First-principles data

| Crystal | Space group | Case | Theory | Remark | Result |
|---|---|---|---|---|---|
| Co1 Si1 Y1 | P4/nmm | neutral silicon antisite on the cobalt site, 24-atom simulation cell | LDA | - | mean density of states in a window of roughly ±0.4 eV centred on E$_F$ 0.862 states/eV per atom; net magnetic moment of the simulation cell (spin only) 0.017 μ_B; largest single-site spin moment (m$_{max}$) 0.003 μ_B |
| Ge1 La2 Zn3 | Pmm2 | mercury dopant on a zinc site (next to 2 Ge and 1 Zn), site fraction 1/12 | MACE-MPA-0 (machine-learned potential) | - | substitution energy E$_{sub}$ 0.14 eV |
| Cu5 Ni1 Pt2 | R3m | (11-20)-oriented surface, 3.9 Å slab | r2SCAN | - | net magnetic moment μ 0.22 Bohr magnetons per atom |
| Ca1 Ga4 V2 | I4/mmm | neutral vacancy on the vanadium sublattice, 28-atom simulation cell | PBEsol | doubtful | spin polarization near E$_F$ -0.69 %; net magnetic moment of the simulation cell (spin only) 3.683 μ_B; largest single-site spin moment (m$_{max}$) 1.598 μ_B |
| Au1 Pd6 Sb2 | C2/m | neutral vacancy on the palladium sublattice (next to 1 Au, 8 Pd and 3 Sb), 36-atom supercell, referenced to the pure elements | PET-OMat-S (machine-learned potential) | - | formation enthalpy 0.85 eV |
| Cu2 In3 Mg3 Rh1 | - | (10-10) surface slab, roughly 13 angstroms thick, using the ordered phase's crystallographic axes | r2SCAN | - | work function Φ 4.11 eV |
| Fe3Co2 | I4/mmm | neutral Fe-on-Co antisite, 25-atom cell, Fe-rich | SevenNet-l3i5 (machine-learned potential) | - | formation enthalpy 0.06 eV |
| Ag1 F4 Rh1 | P2$_1$/c | - | HSE06 | - | theoretical widest gap in the density of states around E$_F$ 2.278 eV; theoretical E$_{LUMO}$ − E$_{HOMO}$ 2.278 eV |